r2SCAN predicts that Mg4Au3Bi (No. 166) has a real part of the relative permittivity at 633 nm of -20 and an imaginary part of the dielectric function at 633 nm of 17. r2SCAN predicts that PtGaSb (F-43m) has a ⟨q_Bader⟩(Pt) of -1.15 e, a ⟨q_Bader⟩(Ga) of 0.63 e and a ⟨q_Bader⟩(Sb) of 0.53 e. r2SCAN+rVV10 predicts that Rb3Ca2Br7 (No. 139) has a formation energy from the elements of -2.15 eV/atom. r2SCAN gives InCr5S8 (P1) a computed smallest direct band-gap energy Eg,dir of 1.25 eV. r2SCAN+rVV10 predicts that Sr2MgIr (No. 160) has a density of states at the Fermi level with spin-orbit coupling of 0.68 per eV per atom. r2SCAN gives TaW2Mo8 (No. 12) a shortest Mo–Mo bond length of 2.70 Å, a minimum tungsten–molybdenum bond distance d_min of 2.73 Å and a minimum tantalum–molybdenum bond distance d_min of 2.75 Å. r2SCAN+rVV10 gives AcAs (No. 225) a density of states effective mass for electrons of 0.55 m_e, a conduction band effective density of states Nc at 300 K of 1e+19 cm^-3, an energy separation between the two lowest conduction bands of 4.02 eV, a mh of 0.38 m_e, a hole DOS mass mdh of 1.0 m_e and an effective density of states in the valence band at 300 K of 2.6e+19 cm^-3. r2SCAN gives YAu3 (Pm-3n) a density of states at the Fermi level with spin-orbit coupling of 0.12 per eV per atom. r2SCAN predicts that Ni4Cu2Zn3 (No. 12) has an ε2 at 0.5 eV excluding the intraband (Drude) term of 65, an ε2 at 0.75 eV excluding the intraband (Drude) term of 39, an ε2 at 1 eV excluding the intraband (Drude) term of 32, an ε2 at 1.25 eV excluding the intraband (Drude) term of 24, an ε2 at 1.5 eV excluding the intraband (Drude) term of 20 and an ε2 at 2 eV excluding the intraband (Drude) term of 15. r2SCAN gives Pt3Ag3Au (No. 176) a computed band-gap energy of 0.00 eV. r2SCAN gives MgVRhIr (No. 216) a magnetization M of 0.25 Bohr magnetons per atom. r2SCAN predicts that La3W2N6 (I4/mmm) has a number of 5d electrons per lanthanum atom in filled states of 1.4, an occupied La 5d band center relative to the Fermi level of -3.99 eV, a number of 4f electrons per lanthanum atom in filled states of 0.2, an occupied La 4f band center relative to the Fermi level of -2.89 eV, a number of 5d electrons per tungsten atom in filled states of 3.7 and an occupied W 5d band center relative to the Fermi level of -4.92 eV. HSE06 + spin-orbit coupling predicts that Ag3BiCd2O6 (No. 12) has a largest principal hole effective mass of 2.4 m_e, a hole DOS mass mdh of 6.7 m_e and an effective density of states in the valence band at 300 K of 4.3e+20 cm^-3. r2SCAN predicts that LaNiGa2Al4 (P4/mmm) has an average Bader volume of La of 22.3 Å^3, an average Bader volume of Ni of 29.1 Å^3, an average Bader volume of Ga of 26.0 Å^3 and an average Bader volume of Al of 10.0 Å^3. r2SCAN + spin-orbit coupling gives Fr2YAgI6 (No. 225) a spin-orbit-induced spin splitting in the valence band of 0.00 meV, a linear-in-k valence-band spin-splitting parameter of 0.00 eV Å, a conduction-band spin splitting Δc of 0.00 meV and a conduction-band spin-splitting coefficient α of 0.00 eV Å. r2SCAN predicts that MnPtCuGa (No. 216) has a λ at the reflectance dip of 460 nm and a reflectivity at the dip of 35 %.